Calculated properties

| formula | symmetry | case | theory | remark | result |
|---|---|---|---|---|---|
| substitutional nitrogen impurity (N_O) in an amorphous oxide of In and Zn in the atomic ratio 1:2 | - | site: O, original coordination: 2 Zn (1.95, 2.03 Å) + 2 In (2.12, 2.51 Å), Fermi level: CBM, reference states: ½N2 and ½O2 | hybrid DFT (HSE06) | a learned potential made the glass; not checked against measurements, and a related check on crystals missed; one site in one model; includes a lasting rearrangement of the glass | E_f (q = +1) 5.22 eV |
| CH2C(CH)CH2 + O → CH2C(C)CH2 + OH reaction with all species adsorbed on Mo(111) | - | - | r²SCAN+rVV10//rev-vdW-DF2 | the same calculation in rev-vdW-DF2 missed its lab check | ΔE‡ from the separately adsorbed reactants 0.87 eV |
| MgO | Fm-3m | As on O's site, neutral, 1 unpaired electron, 1e20 defects/cm³ | HSE06 (partly with r²SCAN force constants) + T-matrix and Boltzmann transport | the same calculation in r2SCAN missed its lab check; leaves out scattering by the defect's spin or reorientation | mean phonon-defect scattering rate at 2 THz (force-constant perturbation only) 2.3 ns⁻¹; mean phonon-defect scattering rate at 3 THz (force-constant perturbation only) 17 ns⁻¹; mean phonon-defect scattering rate at 4 THz (force-constant perturbation only) 90 ns⁻¹; mean phonon-defect scattering rate at 6 THz (force-constant perturbation only) 440 ns⁻¹; mean phonon-defect scattering rate at 8 THz (force-constant perturbation only) 210 ns⁻¹; mean phonon-defect scattering rate at 12 THz (force-constant perturbation only) 280 ns⁻¹ |
| Al at the Σ7 (21-30)[0001] symmetric tilt grain boundary in hcp Ru | - | most stable site, one solute atom per 0.61 nm² | DFT (r2SCAN) | - | nearest Ru neighbour distance from the Al solute 2.66 Å; Bader charge on the Al solute atom 1.72 e; Voronoi volume of the Al solute 16.8 Å³ |